1. C [Fd-3m], interstitial Zn, charge -1, 1 unpaired electron, no free-carrier scattering, 1e20 defects/cm³: PBEsol (partly with r2SCAN force constants) + T-matrix and Boltzmann transport (remark: the same calculation in r2SCAN missed its lab check on dopants that give free carriers; leaves out scattering by the defect's spin or reorientation; from a small supercell, whose images affect the defect strongly) mean phonon-defect scattering rate at 4 THz (force-constant perturbation only) 0.42 ns⁻¹, mean phonon-defect scattering rate at 6 THz (force-constant perturbation only) 2.7 ns⁻¹, mean phonon-defect scattering rate at 8 THz (force-constant perturbation only) 88 ns⁻¹, mean phonon-defect scattering rate at 12 THz (force-constant perturbation only) 94 ns⁻¹, mean phonon-defect scattering rate at 16 THz (force-constant perturbation only) 180 ns⁻¹, mean phonon-defect scattering rate at 24 THz (force-constant perturbation only) 140 ns⁻¹
2. bixbyite In<sub>2</sub>O<sub>3</sub>, B<sub>i</sub> defect, defects of charge +3 at 1 × 10²⁰ cm⁻³, no scattering by free electrons or holes: r2SCAN + T-matrix and Boltzmann transport (remark: this method missed its lab check on dopants that give free carriers; the defect's scattering is probably a little low) mean phonon-defect scattering rate at 0.5 THz (force-constant perturbation only) 0.17 ns⁻¹, mean phonon-defect scattering rate at 1 THz (force-constant perturbation only) 3.0 ns⁻¹, mean phonon-defect scattering rate at 1.5 THz (force-constant perturbation only) 18 ns⁻¹, mean phonon-defect scattering rate at 2 THz (force-constant perturbation only) 63 ns⁻¹, mean phonon-defect scattering rate at 3 THz (force-constant perturbation only) 150 ns⁻¹, mean phonon-defect scattering rate at 4 THz (force-constant perturbation only) 130 ns⁻¹
3. wurtzite AlN [P6<sub>3</sub>mc], Ni<sub>i</sub> defect, 1 × 10^20 defects per cm^3, each with charge +2 and 2 unpaired electrons, no phonon scattering by free carriers: HSE06 (partly with r2SCAN force constants) + T-matrix and Boltzmann transport (remark: the same calculation in r2SCAN missed its lab check on dopants that give free carriers; the defect's scattering is probably a little low; leaves out scattering by the defect's spin or reorientation) mean phonon-defect scattering rate at 2 THz (force-constant perturbation only) 0.13 ns⁻¹, mean phonon-defect scattering rate at 3 THz (force-constant perturbation only) 0.74 ns⁻¹, mean phonon-defect scattering rate at 4 THz (force-constant perturbation only) 2.6 ns⁻¹, mean phonon-defect scattering rate at 6 THz (force-constant perturbation only) 47 ns⁻¹, mean phonon-defect scattering rate at 8 THz (force-constant perturbation only) 100 ns⁻¹, mean phonon-defect scattering rate at 12 THz (force-constant perturbation only) 140 ns⁻¹
4. diamond cubic Si, Pt<sub>i</sub> defect, N<sub>defect</sub> = 1E+20 cm-3, zero defect charge: HSE06 (partly with r2SCAN force constants) + T-matrix and Boltzmann transport (remark: the same calculation in r2SCAN missed its lab check; from a small supercell, whose images affect the defect strongly; rough, as an atom is too loosely held to be harmonic) mean phonon-defect scattering rate at 1 THz (force-constant perturbation only) 0.031 ns⁻¹, mean phonon-defect scattering rate at 1.5 THz (force-constant perturbation only) 0.20 ns⁻¹, mean phonon-defect scattering rate at 2 THz (force-constant perturbation only) 2.1 ns⁻¹, mean phonon-defect scattering rate at 3 THz (force-constant perturbation only) 22 ns⁻¹, mean phonon-defect scattering rate at 4 THz (force-constant perturbation only) 90 ns⁻¹, mean phonon-defect scattering rate at 6 THz (force-constant perturbation only) 170 ns⁻¹
5. 4H-SiC, Al<sub>C</sub> defect, 4H phase, 1×10²⁰ cm⁻³ defects on C h sites, charge state -1, without free-carrier scattering: r2SCAN + T-matrix and Boltzmann transport (remark: this method missed its lab check on dopants that give free carriers; the defect's scattering is probably a little low) mean phonon-defect scattering rate at 2 THz (force-constant perturbation only) 0.27 ns⁻¹, mean phonon-defect scattering rate at 3 THz (force-constant perturbation only) 1.4 ns⁻¹, mean phonon-defect scattering rate at 4 THz (force-constant perturbation only) 5.1 ns⁻¹, mean phonon-defect scattering rate at 6 THz (force-constant perturbation only) 70 ns⁻¹, mean phonon-defect scattering rate at 8 THz (force-constant perturbation only) 210 ns⁻¹, mean phonon-defect scattering rate at 12 THz (force-constant perturbation only) 130 ns⁻¹
6. α-Al<sub>2</sub>O<sub>3</sub> [R-3c], H<sub>O</sub> defect, defects of charge +1 at 1 × 10²⁰ cm⁻³, no scattering by free electrons or holes: PBEsol (partly with r2SCAN force constants) + T-matrix and Boltzmann transport (remark: the same calculation in r2SCAN missed its lab check on dopants that give free carriers; the defect's scattering is probably a little low) mean phonon-defect scattering rate at 2 THz (force-constant perturbation only) 0.31 ns⁻¹, mean phonon-defect scattering rate at 3 THz (force-constant perturbation only) 1.7 ns⁻¹, mean phonon-defect scattering rate at 4 THz (force-constant perturbation only) 6.3 ns⁻¹, mean phonon-defect scattering rate at 6 THz (force-constant perturbation only) 74 ns⁻¹, mean phonon-defect scattering rate at 8 THz (force-constant perturbation only) 72 ns⁻¹, mean phonon-defect scattering rate at 12 THz (force-constant perturbation only) 83 ns⁻¹
7. zinc-blende BP [F-43m], Sb<sub>B</sub> defect, q = +1, 1 unpaired spin, defect density 1e20 cm⁻³, without phonon-carrier scattering: r2SCAN + T-matrix and Boltzmann transport (remark: this method missed its lab check on dopants that give free carriers; leaves out scattering by the defect's spin or reorientation) mean phonon-defect scattering rate at 1.5 THz (force-constant perturbation only) 0.14 ns⁻¹, mean phonon-defect scattering rate at 2 THz (force-constant perturbation only) 0.49 ns⁻¹, mean phonon-defect scattering rate at 3 THz (force-constant perturbation only) 3.4 ns⁻¹, mean phonon-defect scattering rate at 4 THz (force-constant perturbation only) 32 ns⁻¹, mean phonon-defect scattering rate at 6 THz (force-constant perturbation only) 92 ns⁻¹, mean phonon-defect scattering rate at 8 THz (force-constant perturbation only) 120 ns⁻¹
8. cubic MgO [Fm-3m], P<sub>Mg</sub> defect, defects of charge +1 at 1 × 10²⁰ cm⁻³, no scattering by free electrons or holes: PBEsol (partly with r2SCAN force constants) + T-matrix and Boltzmann transport (remark: the same calculation in r2SCAN missed its lab check on dopants that give free carriers; the defect's scattering is probably a little low) mean phonon-defect scattering rate at 2 THz (force-constant perturbation only) 0.60 ns⁻¹, mean phonon-defect scattering rate at 3 THz (force-constant perturbation only) 3.0 ns⁻¹, mean phonon-defect scattering rate at 4 THz (force-constant perturbation only) 9.2 ns⁻¹, mean phonon-defect scattering rate at 6 THz (force-constant perturbation only) 82 ns⁻¹, mean phonon-defect scattering rate at 8 THz (force-constant perturbation only) 130 ns⁻¹, mean phonon-defect scattering rate at 12 THz (force-constant perturbation only) 170 ns⁻¹
9. rhombohedral ZnInGaO<sub>4</sub> [R3m], vanadium substituting for gallium, ordered approximant, net defect charge +2 e, 1×10²⁶ defects/m³, e-ph scattering omitted: HSE06 (partly with r2SCAN force constants) + T-matrix and Boltzmann transport (remark: the same calculation in r2SCAN missed its lab check on dopants that give free carriers; the defect's scattering is probably a little low; the real, disordered material conducts heat much less well) mean phonon-defect scattering rate at 0.5 THz (force-constant perturbation only) 0.013 ns⁻¹, mean phonon-defect scattering rate at 1 THz (force-constant perturbation only) 0.18 ns⁻¹, mean phonon-defect scattering rate at 1.5 THz (force-constant perturbation only) 0.80 ns⁻¹, mean phonon-defect scattering rate at 2 THz (force-constant perturbation only) 2.8 ns⁻¹, mean phonon-defect scattering rate at 3 THz (force-constant perturbation only) 35 ns⁻¹, mean phonon-defect scattering rate at 4 THz (force-constant perturbation only) 48 ns⁻¹
10. cassiterite (SnO<sub>2</sub>), Au<sub>Sn</sub> defect, defects of charge +1 at 1 × 10²⁰ cm⁻³, no scattering by free electrons or holes: PBEsol (partly with r2SCAN force constants) + T-matrix and Boltzmann transport (remark: the same calculation in r2SCAN missed its lab check on dopants that give free carriers; the defect's scattering is probably a little low) mean phonon-defect scattering rate at 1.5 THz (force-constant perturbation only) 0.72 ns⁻¹, mean phonon-defect scattering rate at 2 THz (force-constant perturbation only) 2.5 ns⁻¹, mean phonon-defect scattering rate at 3 THz (force-constant perturbation only) 29 ns⁻¹, mean phonon-defect scattering rate at 4 THz (force-constant perturbation only) 58 ns⁻¹, mean phonon-defect scattering rate at 6 THz (force-constant perturbation only) 64 ns⁻¹, mean phonon-defect scattering rate at 8 THz (force-constant perturbation only) 59 ns⁻¹
11. zinc-blende InP [F-43m], F<sub>P</sub> defect, 1E20 defects/cm3 of charge +2, F relaxes away from the ideal site, phonon scattering by carriers not included: r2SCAN + T-matrix and Boltzmann transport (remark: this method missed its lab check on dopants that give free carriers; the defect's scattering is probably a little low; rough, as a distortion around the defect is nearly unstable) mean phonon-defect scattering rate at 0.5 THz (force-constant perturbation only) 0.73 ns⁻¹, mean phonon-defect scattering rate at 1 THz (force-constant perturbation only) 62 ns⁻¹, mean phonon-defect scattering rate at 1.5 THz (force-constant perturbation only) 91 ns⁻¹, mean phonon-defect scattering rate at 2 THz (force-constant perturbation only) 62 ns⁻¹, mean phonon-defect scattering rate at 3 THz (force-constant perturbation only) 81 ns⁻¹
12. wurtzite BeO, Li<sub>i</sub> defect, defects of charge +1 at 1 × 10²⁰ cm⁻³, no scattering by free electrons or holes: HSE06 (partly with r2SCAN force constants) + T-matrix and Boltzmann transport (remark: the same calculation in r2SCAN missed its lab check on dopants that give free carriers; the defect's scattering is probably a little low) mean phonon-defect scattering rate at 3 THz (force-constant perturbation only) 0.073 ns⁻¹, mean phonon-defect scattering rate at 4 THz (force-constant perturbation only) 0.25 ns⁻¹, mean phonon-defect scattering rate at 6 THz (force-constant perturbation only) 1.4 ns⁻¹, mean phonon-defect scattering rate at 8 THz (force-constant perturbation only) 4.6 ns⁻¹, mean phonon-defect scattering rate at 12 THz (force-constant perturbation only) 47 ns⁻¹, mean phonon-defect scattering rate at 16 THz (force-constant perturbation only) 90 ns⁻¹
13. zinc-blende GeSi, Cu<sub>i</sub> defect, ordered approximant, net defect charge +1 e, 1×10²⁶ defects/m³, e-ph scattering omitted: r2SCAN + T-matrix and Boltzmann transport (remark: this method missed its lab check on dopants that give free carriers; the real, disordered material conducts heat much less well; rough, as an atom is too loosely held to be harmonic) mean phonon-defect scattering rate at 0.5 THz (force-constant perturbation only) 0.0042 ns⁻¹, mean phonon-defect scattering rate at 1 THz (force-constant perturbation only) 0.077 ns⁻¹, mean phonon-defect scattering rate at 1.5 THz (force-constant perturbation only) 0.57 ns⁻¹, mean phonon-defect scattering rate at 2 THz (force-constant perturbation only) 5.2 ns⁻¹, mean phonon-defect scattering rate at 3 THz (force-constant perturbation only) 34 ns⁻¹, mean phonon-defect scattering rate at 4 THz (force-constant perturbation only) 11 ns⁻¹
14. cubic AlSb [F-43m], Ge<sub>Al</sub> defect, defects of charge +1 at 1 × 10²⁰ cm⁻³, no scattering by free electrons or holes: PBEsol (partly with r2SCAN force constants) + T-matrix and Boltzmann transport (remark: the same calculation in r2SCAN missed its lab check on dopants that give free carriers; the defect's scattering is probably a little low) mean phonon-defect scattering rate at 0.5 THz (force-constant perturbation only) 0.0045 ns⁻¹, mean phonon-defect scattering rate at 1 THz (force-constant perturbation only) 0.14 ns⁻¹, mean phonon-defect scattering rate at 1.5 THz (force-constant perturbation only) 5.2 ns⁻¹, mean phonon-defect scattering rate at 2 THz (force-constant perturbation only) 17 ns⁻¹, mean phonon-defect scattering rate at 3 THz (force-constant perturbation only) 5.1 ns⁻¹
15. zinc-blende InAs [F-43m], N<sub>As</sub> defect, N<sub>defect</sub> = 1E+20 cm-3, zero defect charge: r2SCAN + T-matrix and Boltzmann transport (remark: this method missed its lab check; the host's gap nearly or wholly closes in this functional) mean phonon-defect scattering rate at 0.5 THz (force-constant perturbation only) 0.015 ns⁻¹, mean phonon-defect scattering rate at 1 THz (force-constant perturbation only) 0.97 ns⁻¹, mean phonon-defect scattering rate at 1.5 THz (force-constant perturbation only) 21 ns⁻¹, mean phonon-defect scattering rate at 2 THz (force-constant perturbation only) 70 ns⁻¹
16. beta-Ga2O3 [C2/m], Fe on Ga's site, octahedral Ga site, neutral, 5 unpaired electrons, 1e20 defects/cm³: HSE06 (partly with r2SCAN force constants) + T-matrix and Boltzmann transport (remark: the same calculation in r2SCAN missed its lab check; leaves out scattering by the defect's spin or reorientation; the change in the bonds probably reaches beyond the atoms calculated; the longest shear waves are probably too slow) mean phonon-defect scattering rate at 1 THz (force-constant perturbation only) 0.011 ns⁻¹
17. zinc-blende AlP [F-43m], As<sub>Al</sub> defect, defects of charge +2 at 1 × 10²⁰ cm⁻³, no scattering by free electrons or holes: r2SCAN + T-matrix and Boltzmann transport (remark: this method missed its lab check on dopants that give free carriers; the defect's scattering is probably a little low) mean phonon-defect scattering rate at 1 THz (force-constant perturbation only) 0.020 ns⁻¹, mean phonon-defect scattering rate at 1.5 THz (force-constant perturbation only) 0.14 ns⁻¹, mean phonon-defect scattering rate at 2 THz (force-constant perturbation only) 0.50 ns⁻¹, mean phonon-defect scattering rate at 3 THz (force-constant perturbation only) 5.3 ns⁻¹, mean phonon-defect scattering rate at 4 THz (force-constant perturbation only) 31 ns⁻¹, mean phonon-defect scattering rate at 6 THz (force-constant perturbation only) 24 ns⁻¹
18. monoclinic HfO<sub>2</sub>, Ta<sub>Hf</sub> defect, defects of charge +1 at 1 × 10²⁰ cm⁻³, no scattering by free electrons or holes: HSE06 (partly with r2SCAN force constants) + T-matrix and Boltzmann transport (remark: the same calculation in r2SCAN missed its lab check on dopants that give free carriers; the defect's scattering is probably a little low; the change in the bonds probably reaches beyond the atoms calculated; the host's anharmonic force constants fit less well than usual) mean phonon-defect scattering rate at 1.5 THz (force-constant perturbation only) 0.18 ns⁻¹, mean phonon-defect scattering rate at 2 THz (force-constant perturbation only) 0.67 ns⁻¹, mean phonon-defect scattering rate at 3 THz (force-constant perturbation only) 4.9 ns⁻¹, mean phonon-defect scattering rate at 4 THz (force-constant perturbation only) 11 ns⁻¹, mean phonon-defect scattering rate at 6 THz (force-constant perturbation only) 15 ns⁻¹, mean phonon-defect scattering rate at 8 THz (force-constant perturbation only) 32 ns⁻¹
19. zinc-blende GaP [F-43m], Hf on Ga's site, charge +1, no free-carrier scattering, 1e20 defects/cm³: PBEsol (partly with r2SCAN force constants) + T-matrix and Boltzmann transport (remark: the same calculation in r2SCAN missed its lab check on dopants that give free carriers; the defect's scattering is probably a little low; from a small supercell, whose images affect the defect strongly) mean phonon-defect scattering rate at 0.5 THz (force-constant perturbation only) 0.039 ns⁻¹, mean phonon-defect scattering rate at 1 THz (force-constant perturbation only) 0.75 ns⁻¹, mean phonon-defect scattering rate at 1.5 THz (force-constant perturbation only) 5.7 ns⁻¹, mean phonon-defect scattering rate at 2 THz (force-constant perturbation only) 33 ns⁻¹, mean phonon-defect scattering rate at 3 THz (force-constant perturbation only) 55 ns⁻¹
20. diamond-cubic Ge [Fd-3m], interstitial As, charge -1, no free-carrier scattering, 1e20 defects/cm³: HSE06 (partly with r2SCAN force constants) + T-matrix and Boltzmann transport (remark: the same calculation in r2SCAN missed its lab check on dopants that give free carriers; from a small supercell, whose images affect the defect strongly) mean phonon-defect scattering rate at 0.5 THz (force-constant perturbation only) 0.090 ns⁻¹, mean phonon-defect scattering rate at 1 THz (force-constant perturbation only) 2.4 ns⁻¹, mean phonon-defect scattering rate at 1.5 THz (force-constant perturbation only) 53 ns⁻¹, mean phonon-defect scattering rate at 2 THz (force-constant perturbation only) 91 ns⁻¹, mean phonon-defect scattering rate at 3 THz (force-constant perturbation only) 85 ns⁻¹, mean phonon-defect scattering rate at 4 THz (force-constant perturbation only) 51 ns⁻¹
21. cubic BAs [F-43m], Cu on B's site, charge -2, no free-carrier scattering, 1e20 defects/cm³: r2SCAN + T-matrix and Boltzmann transport (remark: this method missed its lab check on dopants that give free carriers) mean phonon-defect scattering rate at 1.5 THz (force-constant perturbation only) 0.19 ns⁻¹, mean phonon-defect scattering rate at 2 THz (force-constant perturbation only) 0.63 ns⁻¹, mean phonon-defect scattering rate at 3 THz (force-constant perturbation only) 4.8 ns⁻¹, mean phonon-defect scattering rate at 4 THz (force-constant perturbation only) 54 ns⁻¹, mean phonon-defect scattering rate at 6 THz (force-constant perturbation only) 56 ns⁻¹, mean phonon-defect scattering rate at 8 THz (force-constant perturbation only) 28 ns⁻¹
22. cubic GaAs, Te<sub>As</sub> defect, defects of charge +1 at 1 × 10²⁰ cm⁻³, no scattering by free electrons or holes: PBEsol (partly with r2SCAN force constants) + T-matrix and Boltzmann transport (remark: the same calculation in r2SCAN missed its lab check on dopants that give free carriers; the defect's scattering is probably a little low) mean phonon-defect scattering rate at 0.5 THz (force-constant perturbation only) 0.0048 ns⁻¹, mean phonon-defect scattering rate at 1 THz (force-constant perturbation only) 0.12 ns⁻¹, mean phonon-defect scattering rate at 1.5 THz (force-constant perturbation only) 2.1 ns⁻¹, mean phonon-defect scattering rate at 2 THz (force-constant perturbation only) 13 ns⁻¹, mean phonon-defect scattering rate at 3 THz (force-constant perturbation only) 7.8 ns⁻¹, mean phonon-defect scattering rate at 4 THz (force-constant perturbation only) 2.0 ns⁻¹
23. wurtzite GaN [P6<sub>3</sub>mc], Ba<sub>Ga</sub> defect, defects of charge -1 at 1 × 10²⁰ cm⁻³, no scattering by free electrons or holes: HSE06 (partly with r2SCAN force constants) + T-matrix and Boltzmann transport (remark: the same calculation in r2SCAN missed its lab check on dopants that give free carriers; the defect's scattering is probably a little low; from a small supercell, whose images affect the defect strongly) mean phonon-defect scattering rate at 1 THz (force-constant perturbation only) 0.33 ns⁻¹, mean phonon-defect scattering rate at 1.5 THz (force-constant perturbation only) 2.1 ns⁻¹, mean phonon-defect scattering rate at 2 THz (force-constant perturbation only) 11 ns⁻¹, mean phonon-defect scattering rate at 3 THz (force-constant perturbation only) 240 ns⁻¹, mean phonon-defect scattering rate at 4 THz (force-constant perturbation only) 86 ns⁻¹, mean phonon-defect scattering rate at 6 THz (force-constant perturbation only) 53 ns⁻¹
24. hexagonal InN, H<sub>N</sub> defect, defects of charge +2 at 1 × 10²⁰ cm⁻³, no scattering by free electrons or holes: r2SCAN + T-matrix and Boltzmann transport (remark: this method missed its lab check on dopants that give free carriers; the defect's scattering is probably a little low; rough, as an atom is too loosely held to be harmonic) mean phonon-defect scattering rate at 0.5 THz (force-constant perturbation only) 0.061 ns⁻¹, mean phonon-defect scattering rate at 1 THz (force-constant perturbation only) 3.3 ns⁻¹, mean phonon-defect scattering rate at 1.5 THz (force-constant perturbation only) 230 ns⁻¹, mean phonon-defect scattering rate at 2 THz (force-constant perturbation only) 30 ns⁻¹, mean phonon-defect scattering rate at 3 THz (force-constant perturbation only) 59 ns⁻¹, mean phonon-defect scattering rate at 4 THz (force-constant perturbation only) 74 ns⁻¹